With r2SCAN's bands fitted to HSE06's (with spin-orbit coupling), we obtain for CdSiN2 [Pna2_1] an energy gap E_g of the band structure used, at the HSE06+SOC level of 2.81 eV.

Calculations on ZnBaTe2O7 [Ama2] with DD-RSH-CAM with spin-orbit coupling yield a computed energy band gap of 5.19 eV.

With r2SCAN+rVV10, we obtain for sodium praseodymium telluride (NaPrTe2) [Fd-3m] a compression modulus of 33 GPa.

With r2SCAN with independent particles and HSE06's gap, at long wavelengths, we obtain for rhodochrosite (manganese carbonate) [R-3c] a long-wavelength birefringence in the independent-particle approximation of 0.189 and a zero-frequency IPA refractive index n(0) of 1.74. Experiment gives it a size of the birefringence of 0.214 (rhodochrosite) and a refractive index of 1.738 (calcite type, geometric mean of ordinary (twice) and extraordinary indices).

With DFT-r2SCAN, we obtain for sodium manganese oxide (Na4Mn5O12) [C2/c] a V/N of 11.0 Å3/atom.

With DFT-r2SCAN, we obtain for a (11-20)-oriented surface of intermetallic Ta6Zn7 [R-3m] an E_surf of 2.36 J/m².

Calculations on intermetallic Mg16TiAl12 [I-43m] (spin-restricted) with DFT-r2SCAN yield a formation enthalpy of -0.03 eV atom⁻¹.

With ensemble Monte Carlo (on r2SCAN's valleys corrected by HSE06), we obtain for rosiaite-type strontium metaantimonate an electron peak velocity v_peak of 1.91 10⁷ cm/s, an applied field needed to bring electrons to 90% of their highest drift velocity of 480 kV/cm, a MC-simulated electron mobility μ_n along the applied field of 93 cm²/Vs, an average energy per electron in an electric field of 300 kV/cm of 0.084 eV, a mean electron velocity over the first 50 nm of travel (E = 300 kV/cm) of 1.315 10⁷ cm/s and an electron drift velocity at 300 kV/cm of 1.35 10⁷ cm/s.